First-principles data

reactant complex of the gas-phase abstraction Ir(acac)(CO)2 + H → Ir(CH3C(O)CHC(CH2)O)(CO)2 + H2, doublet; acac: acetylacetonate; ωB97X-D3(BJ); entropy at 298 K and 1 bar relative to the separated reactants -94.8 J/(mol K); Ir-H distance (additional bond between the two reactants) 1.64 Å; Ir-H Mayer bond order (additional bond between the two reactants) 0.83; total Hirshfeld charge on the first reactant's atoms 0.08 e; net spin population on the first reactant's atoms 0.83